DFT results

Calculations on MgHe₂TiF₆ [Fm3̄m] with DFT-PBEsol (remark: doubtful) yield a mh* (harmonic average over directions) of 3.069 m0. With DFT-PBEsol, we obtain for LaLuS₂F₂ [C2/m] a mh* (harmonic average over directions) of 0.515 m0, a Voigt–Reuss–Hill shear modulus of 42.66 GPa, a modulus of elasticity (Hill average) of 112.2 GPa, a maximum zone-centre phonon frequency ω_max of the modelled cell of 387.6 1/cm, a Voigt-Reuss-Hill Poisson ratio ν_VRH of 0.315 and a polycrystalline P-wave velocity of 4.870 km s⁻¹. Calculations on CaLaAsTe [R3m] with TASK yield a mh* (harmonic average over directions) of 0.839 m0. Calculations on Zr₂CN₄ [P3̄m1] with DFT (r2SCAN) yield a mh* (harmonic average over directions) of 2.566 m0. With rev-vdW-DF2, we obtain for Cs₃AuCl₂ [I4/mmm] a mh* (harmonic average over directions) of 0.733 m0, a Voigt–Reuss–Hill shear modulus of 6.18 GPa, a modulus of elasticity (Hill average) of 15.92 GPa, an elastic tensor component C11 of 20.35 GPa and an elastic tensor component C12 of 14.50 GPa. Calculations on Li2AlInSe4 [I-4] with DFT (r2SCAN) yield a mh* (harmonic average over directions) of 0.659 m0. Calculations on KLaSn₂O₆ [Imm2] with DFT (r2SCAN) yield a mh* (harmonic average over directions) of 1.670 m0. Calculations on B₅P₃AsSb [R3m] with GFN1-xTB (tight binding) yield a mh* (harmonic average over directions) of 0.256 m0, a Voigt–Reuss–Hill shear modulus of 118.4 GPa, a modulus of elasticity (Hill average) of 282.8 GPa, an elastic tensor component C11 of 329.9 GPa and an elastic tensor component C12 of 73.13 GPa. Calculations on ordered AlAs₀.₅Sb₀.₅ [Pmn2₁] with WC yield a mh* (harmonic average over directions) of 0.334 m0. Calculations on ZnSc₂SeS₃ [Cm] with PBEsol+U yield a mh* (harmonic average over directions) of 2.525 m0. With optB88-vdW, we obtain for Pb₄SSe₂Te [P2/m] (remark: doubtful) a mh* (harmonic average over directions) of 0.134 m0. With DFT-PBEsol, we obtain for BeZn₃Hg₂S₅Se [Cm] a mh* (harmonic average over directions) of 0.307 m0, a Voigt–Reuss–Hill shear modulus of 27.07 GPa, a modulus of elasticity (Hill average) of 71.82 GPa, a Voigt-Reuss-Hill Poisson ratio ν_VRH of 0.327 and a polycrystalline P-wave velocity of 4.304 km s⁻¹. Calculations on CaSn5Te6 [C2/m] with DFT (r2SCAN) yield a mh* (harmonic average over directions) of 0.104 m0. With AM05, we obtain for Rb₂GeAs₂ [Ibam] a mh* (harmonic average over directions) of 0.955 m0. With GLLB-SC, we obtain for MgCd₂S₃ [P3m1] a mh* (harmonic average over directions) of 0.526 m0. Calculations on CaMg₃Se₄ [Pm3̄m] with TASK yield a mh* (harmonic average over directions) of 0.458 m0. With DFT (r2SCAN), we obtain for Ba3LaY3O9 [R3] (remark: doubtful) a mh* (harmonic average over directions) of 1.682 m0. Calculations on PoCl [C2/m] with r2SCAN+D3(BJ) (remark: doubtful) yield a mh* (harmonic average over directions) of 1.544 m0. Calculations on SrGeSn₂O₆ [Imm2] with DFT-PBEsol (remark: doubtful: this method may have relaxed the cell to another structure than the given one) yield a mh* (harmonic average over directions) of 1.762 m0, a Voigt–Reuss–Hill shear modulus of 64.58 GPa and a modulus of elasticity (Hill average) of 165.7 GPa. With DFT (LDA), we obtain for Li₂TaNbO₆ [P1] (remark: doubtful) a mh* (harmonic average over directions) of 1.607 m0. With r2SCAN+D3(BJ)-ATM, we obtain for CaZn₃W₄O₁₆ [P2] a mh* (harmonic average over directions) of 2.644 m0. Calculations on Al₄PAs₂Sb [Pmm2] with DFT (r2SCAN) yield a mh* (harmonic average over directions) of 0.352 m0. Calculations on SrGa₂Se₂Te₂ [Cccm] with vdW-DF3-opt1 yield a mh* (harmonic average over directions) of 0.594 m0. With hybrid DFT (HSE06), we obtain for NaLu₂NbO₆ [R3] (remark: doubtful) a mh* (harmonic average over directions) of 3.194 m0. With DFT-PBEsol, we obtain for Sr2Ca4TeSe5 [C2] a mh* (harmonic average over directions) of 0.380 m0, a Voigt–Reuss–Hill shear modulus of 30.44 GPa, a modulus of elasticity (Hill average) of 75.15 GPa, a maximum zone-centre phonon frequency ω_max of the modelled cell of 226.9 1/cm, a ΔH_mix relative to SrCa₂Te₃ (Immm) and SrCa₂Se₃ (Immm) of 12.11 meV/atom and a Voigt-Reuss-Hill Poisson ratio ν_VRH of 0.235. With r2SCAN+D3(BJ)-ATM, we obtain for Ag₂CuTaTe₄ [P4̄2m] a mh* (harmonic average over directions) of 0.569 m0. Calculations on Pb₂Sn₂Se₂TeS [Pmm2] with vdW-DF2 yield a mh* (harmonic average over directions) of 0.144 m0. Calculations on CsCuCl₂ [P4/nmm] with DFT (LDA) (remark: doubtful) yield a mh* (harmonic average over directions) of 1.804 m0. With rev-vdW-DF2, we obtain for Ag₂MgHgF₆ [R3̄] (remark: doubtful) a mh* (harmonic average over directions) of 8.989 m0. Calculations on LaAgMo₂O₈ [I4̄] with DFT (r2SCAN) yield a mh* (harmonic average over directions) of 5.583 m0. Calculations on CuAu5As2 [I4/mmm] with DFT-PBEsol (remark: doubtful: two programs disagree under PBEsol) yield a mh* (harmonic average over directions) of 0.101 m0. Calculations on LiAlSe2 [P-4m2] with DFT (LDA) yield a mh* (harmonic average over directions) of 0.688 m0.